First-principles data

Formula, System, Functional, Remark, Result
"N-transfer step from adsorbed CH3N to the Ru(0001) surface, CH3N* → CH3* + N*", -, rev-vdW-DF2, -, "stretched C-N bond length in the TS geometry (bond breaking) 1.96 Å; rigid-slab imaginary frequency at the first-order saddle point, given as a positive number 597 cm-1; total net Bader charge of the adsorbed species in the TS geometry -0.72 e; ZPE(TS) − ZPE(reactant state) -0.11 eV"
amorphous InGaZnO4 of low density (5.53 g/cm³), "Ga atom (bonded to 5 O; 3.73 Å from the defect) at an O vacancy (charge 0; the missing O was bonded to 1 Ga and 3 Zn; nearest metals Zn at 1.7 Å, Ga at 1.8 Å, Zn at 2.2 Å, Zn at 3.3 Å and Zn at 3.5 Å)", DFT-r2SCAN, not checked against measurements; a learned potential made the glass; with the core hole its sign may differ, Ga 1s XPS binding energy shift (initial-state approximation) referenced to the mean of all Ga sites in the defect-free film -0.46 eV; initial-state Ga 1s core-level shift (CLS) from the same atom's binding energy in the pristine structure -0.11 eV
SiMe3(NHSiMe3) adsorbed on α-cristobalite SiO2(101) with 2.4 OSiMe3 and 2.4 OH per nm², "coverage 0.61 × 10¹⁴ cm⁻², molecular state", HSE06-D3//r2SCAN+rVV10, not checked against measurements; one of several forms of this termination, adsorption energy E_ads (negative = exothermic) -0.60 eV
bare monoclinic HfO2(001), "ordered monolayer of the phosphonic acid C12H11O3P (R-PO(OH)2 → RPO3H* + H*, R = biphenyl-4-yl, H* on a surface anion)", BEEF-vdW on rev-vdW-DF2 geometries, "this kind of calculation missed its lab check; at one density or more, includes a rearrangement of the surface; at one density or more, protons moved, so the layer isn't quite the equation's product", packing density with the lower energy per molecule (2.53 vs. 3.79) 2.53 molecules/nm²
elemental silicon (Si), "vacancy-sulfur pair (V_Si–S_Si), charge -1, spin 1/2, about Cs symmetry, nucleus: Si with 4 Si at 2.37 to 2.43 Å, 2.43 Å from the atom with the most spin, mean of 2 alike", DFT-HSE06, "sensitive to the k-mesh; rough, as it's sensitive to the k-mesh; the isotropic part lacks core polarization", ²⁹Si principal hyperfine coupling constant (smallest in magnitude) -54.2 MHz; ²⁹Si A-tensor principal component of second-largest magnitude -56.8 MHz; ²⁹Si HF tensor principal value Aii (largest in magnitude) -73.6 MHz
Mo(110) slab with a p(2×1) array of O adatoms in threefold-coordinated hollows (½ monolayer), "surface O atom (bonded to 2 Mo, and to Si of the adsorbate; 0.5 Å above the adsorbate-free surface's top heavy atom) beside reacted Si(OEt)4 (split into C6H15O3Si (on Mo and O) and C2H5O (on Mo)), coverage 0.89 × 10¹⁴ cm⁻²", RPBE ΔSCF on r2SCAN+rVV10 geometries, "its lab check passed, but had no case like this; other products may be lower", "O 1s BE (vs. EF, one-point calibration to experiment) 531.20 eV"
"amorphous multicomponent oxide with In, Ga and Zn cations in a mole ratio of 5:1:3", "O atom (bonded to 4 In; 3.72 Å from the defect) at an O vacancy (charge +2; the missing O was bonded to 1 Ga and 2 Zn; nearest metals Zn at 2.4 Å, Zn at 2.5 Å, Ga at 2.7 Å, In at 2.9 Å and Ga at 3.4 Å)", HSE06 on r2SCAN geometries, such values missed their lab check; a learned potential made the glass, ¹⁷O QCC (C_Q) -1.79 MHz